Computed values

- In2GaAs2Sb in P3m1: DFT-LDA electronic density of states near the Fermi level (within about 0.2 eV) 0.067 states/eV per atom
- cobalt diantimonide in I4/mcm: r2SCAN meta-GGA electronic density of states near the Fermi level (within about 0.2 eV) 0.840 states/eV per atom
- Sn2GeSi in Pmm2, at 2 GPa: SCAN electronic density of states near the Fermi level (within about 0.2 eV) 0.039 states/eV per atom
- TiPtAl in P6_3/mmc: r2SCAN+SOC electronic density of states near the Fermi level (within about 0.2 eV) 0.615 states/eV per atom
- MgZrPdZn in F-43m: DFT (PBEsol) electronic density of states near the Fermi level (within about 0.2 eV) 0.500 states/eV per atom, mean magnitude of the group velocity on the Fermi surface 3.851 10⁵ m/s, polycrystalline shear modulus in the Voigt-Reuss-Hill approximation 45.01 GPa, Young's modulus (Voigt–Reuss–Hill average) 119.4 GPa, elastic modulus C11 147.9 GPa, elastic modulus C12 97.54 GPa
- Ti4PtLi in P4/mmm: r2SCAN meta-GGA electronic density of states near the Fermi level (within about 0.2 eV) 0.542 states/eV per atom
- MoTi3Si4 in Pmm2: DFT-LDA electronic density of states near the Fermi level (within about 0.2 eV) 0.532 states/eV per atom
- NiCu7 in Fm-3m: r2SCAN+rVV10 electronic density of states near the Fermi level (within about 0.2 eV) 0.317 states/eV per atom
- PbRhF6 in R-3: vdW-DF-cx electronic density of states near the Fermi level (within about 0.2 eV) 0.854 states/eV per atom, spin polarization near EF -72.15 %, maximum atom-resolved spin moment 0.548 μ_B
- Pd3Si2 in R-3m, +1.2% biaxial strain in the (0001) plane: DFT (PBEsol) electronic density of states near the Fermi level (within about 0.2 eV) 0.487 states/eV per atom, mean in-plane stress σ∥ (positive = tensile) 2.871 GPa
- LuPd2Si2 in I4/mmm: r2SCAN meta-GGA electronic density of states near the Fermi level (within about 0.2 eV) 0.448 states/eV per atom, isotropically averaged Drude plasma energy 5.650 eV, bare in-plane plasma frequency ωp,ab 4.803 eV, c-axis Drude plasma frequency 7.044 eV, direction-averaged resistivity scaling figure of merit (ρ0λ) 10.91 10⁻¹⁶ Ω m², in-plane ρλ product 14.21 10⁻¹⁶ Ω m²
- TaW3Mo4 in Pmmm, +0.75% biaxial strain in the (100) plane: DFT (PBEsol) electronic density of states near the Fermi level (within about 0.2 eV) 0.541 states/eV per atom, mean in-plane stress σ∥ (positive = tensile) 4.183 GPa
- Cu2STe in P-4m2: r2SCAN-L electronic density of states near the Fermi level (within about 0.2 eV) 0.644 states/eV per atom, mean magnitude of the group velocity on the Fermi surface 4.518 10⁵ m/s
- W3Fe5 in P4/mmm: optB88-vdW electronic density of states near the Fermi level (within about 0.2 eV) 0.855 states/eV per atom, spin polarization near EF 1.28 %, maximum atom-resolved spin moment 1.977 μ_B
- In2B3P4As in R3m: r2SCAN+D3(BJ) electronic density of states near the Fermi level (within about 0.2 eV) 0.095 states/eV per atom
- Mo2N in P-31m: DFT (PBEsol) electronic density of states near the Fermi level (within about 0.2 eV) 0.600 states/eV per atom
- Ti2GaC in R3m: r2SCAN meta-GGA electronic density of states near the Fermi level (within about 0.2 eV) 0.293 states/eV per atom, mean magnitude of the group velocity on the Fermi surface 4.811 10⁵ m/s
- full-Heusler MnCo2Al: r2SCAN+SOC electronic density of states near the Fermi level (within about 0.2 eV) 0.562 states/eV per atom, maximum atom-resolved spin moment 2.943 μ_B, maximum absolute site-resolved orbital moment m_orb 0.012 μ_B
- AlHf4N4 in I4/m, on the lattice of ScHf4N4: DFT (PBEsol) electronic density of states near the Fermi level (within about 0.2 eV) 0.498 states/eV per atom
- MnFeB2 in Amm2, +3% biaxial strain in the (001) plane: AM05 electronic density of states near the Fermi level (within about 0.2 eV) 0.566 states/eV per atom, mean magnitude of the group velocity on the Fermi surface 2.807 10⁵ m/s, spin polarization near EF -42.61 %, maximum atom-resolved spin moment 1.691 μ_B, elastic strain energy 23.67 meV per atom, mean in-plane stress σ∥ (positive = tensile) 15.54 GPa
- HfTaZn in Ima2: DFT-LDA electronic density of states near the Fermi level (within about 0.2 eV) 0.665 states/eV per atom
- SrAgSi3 in I4mm, +2.4% biaxial strain in the (110) plane: DFT (PBEsol) electronic density of states near the Fermi level (within about 0.2 eV) 0.233 states/eV per atom, elastic strain energy 8.439 meV per atom, mean in-plane stress σ∥ (positive = tensile) 2.896 GPa
- VNi6Cd in P4/mmm: PBEsol+SOC electronic density of states near the Fermi level (within about 0.2 eV) 0.916 states/eV per atom
- TaZrCrMo3 in R3m: HSE06 hybrid DFT (remark: doubtful: the average over energy may be far from the value at the Fermi level itself, and can even change the other way) electronic density of states near the Fermi level (within about 0.2 eV) 0.421 states/eV per atom
- YHfAl in P4/nmm: optB88-vdW electronic density of states near the Fermi level (within about 0.2 eV) 1.056 states/eV per atom
- Y2Ni2Ga in Immm, +1.5% biaxial strain in the (001) plane: HSE06 hybrid DFT electronic density of states near the Fermi level (within about 0.2 eV) 0.463 states/eV per atom, elastic strain energy 4.594 meV per atom, mean in-plane stress σ∥ (positive = tensile) 2.585 GPa
- Ag2In3 in P-3m1: HSE06 hybrid DFT electronic density of states near the Fermi level (within about 0.2 eV) 0.341 states/eV per atom
- Y3CuIn2Al3 in P-62m: DFT (PBEsol) electronic density of states near the Fermi level (within about 0.2 eV) 0.466 states/eV per atom, polycrystalline shear modulus in the Voigt-Reuss-Hill approximation 46.28 GPa, Young's modulus (Voigt–Reuss–Hill average) 116.2 GPa, elastic modulus C11 121.7 GPa, elastic modulus C12 55.57 GPa, elastic modulus C13 57.56 GPa
- MoNiRu in P-6m2, on the lattice of MoNiCu: HSE06 hybrid DFT electronic density of states near the Fermi level (within about 0.2 eV) 0.619 states/eV per atom, spin polarization near EF -11.57 %, maximum atom-resolved spin moment 0.951 μ_B
- Li2Si in R-3m: r2SCAN meta-GGA electronic density of states near the Fermi level (within about 0.2 eV) 0.170 states/eV per atom, isotropically averaged Drude plasma energy 4.150 eV, bare in-plane plasma frequency ωp,ab 4.782 eV, c-axis Drude plasma frequency 2.434 eV, direction-averaged resistivity scaling figure of merit (ρ0λ) 23.12 10⁻¹⁶ Ω m², in-plane ρλ product 17.46 10⁻¹⁶ Ω m²
- Pd2P in Fm-3m: DFT-LDA electronic density of states near the Fermi level (within about 0.2 eV) 0.672 states/eV per atom, mean magnitude of the group velocity on the Fermi surface 5.724 10⁵ m/s, polycrystalline shear modulus in the Voigt-Reuss-Hill approximation 36.99 GPa, Young's modulus (Voigt–Reuss–Hill average) 104.3 GPa, elastic modulus C11 228.8 GPa, elastic modulus C12 176.4 GPa
- Ca2Au in Cmce, +1% uniaxial strain along [100]: rev-vdW-DF2 electronic density of states near the Fermi level (within about 0.2 eV) 0.804 states/eV per atom